{"formula": "borosilicate glass with a 4:15 molar ratio of boron to silicon (model composition Si30B8O72)", "case": "one He atom, at one cell's bottleneck, in a ring of 8 Si, 3 B and 11 O atoms, centred 1.99 Å from the nearest atom of the undisturbed glass, closest contact He to O 2.34 Å, at the transition state", "xc": "r2SCAN+rVV10", "remark": "the glass is a bond-switching model", "harmonic wavenumber of the guest with the glass held still (highest mode) [cm-1]": 430, "harmonic wavenumber of the guest with the glass held still (2nd highest mode) [cm-1]": 160}
{"formula": "Ga2O3 with an amorphous structure", "case": "O atom (bonded to 3 Ga; 3.07 Å from the defect) at an O vacancy (charge 0; the missing O was bonded to 3 Ga; nearest metals Ga at 1.5 Å, Ga at 1.6 Å, Ga at 2.1 Å, Ga at 3.2 Å and Ga at 3.4 Å)", "xc": "HSE06 on r2SCAN geometries", "remark": "such values missed their lab check; a learned potential made the glass", "quadrupole coupling C_Q of ¹⁷O [MHz]": 5.33}
{"formula": "unsupported (111) nanosheet comprising 5 cationic layers of c-HfO2 (Fm-3m)", "case": "HF adsorbed on both faces, 1 per 44 Å² on each", "xc": "r2SCAN on r2SCAN+rVV10 geometries", "remark": "not checked against measurements; the film left that phase as it relaxed, and what it became depends on the search; sensitive to the arrangement of H", "magnitude of the difference between its faces' vacuum levels [eV]": 0.00}
{"formula": "hydroxylated monoclinic ZrO2(-111), with 2.3 terminal OH, 2.3 bridging OH and 2.3 H2O per nm²", "case": "recoil ejection of H2O from the surface, 1.494 eV center-of-mass recoil of H2O along the outward normal, with its O atom 0.23 Å below the highest atom and 1 O-Zr bond to the substrate, cell area 1.33 nm², T = 0 K, one trajectory", "xc": "r2SCAN molecular dynamics", "remark": "may be off, as the trajectory didn't conserve energy well", "rise of the H2O (at 13.3 fs) [Å]": 0.50, "rise of the H2O (at 29.8 fs) [Å]": 1.02, "rise of the H2O (at 49.3 fs) [Å]": 1.52, "rise of the H2O (at 71.8 fs) [Å]": 2.00, "rise of the H2O (at 98.8 fs) [Å]": 2.51}